{"formula": "Sc3Fe2Co7", "sg": "R-3m", "case": "Cu substituting for Fe, 1 in 6", "xc": "PBEsol", "energy of substitution [eV]": 0.25}
{"formula": "Nb₂AlSb₃", "sg": "No. 115", "case": "bismuth dopant on an antimony site (Bi_{Sb}) (8-fold site), substitution level 1/24", "xc": "r2SCAN", "energy of substitution [eV]": 1.14}
{"formula": "Sn₄S₃Se₂Te₃", "sg": "No. 8", "case": "iron dopant on a tin site (Fe_{Sn}) (next to 3 S, 2 Se and 1 Te), substitution level 1/8", "xc": "PBEsol", "energy of substitution [eV]": 0.03}
{"formula": "ordered In₀.₂₅Ga₀.₇₅P", "sg": "No. 38", "case": "tellurium dopant on a phosphorus site (Te_{P}) (next to 4 Ga), substitution level 1/16", "xc": "PBEsol", "energy of substitution [eV]": 1.03}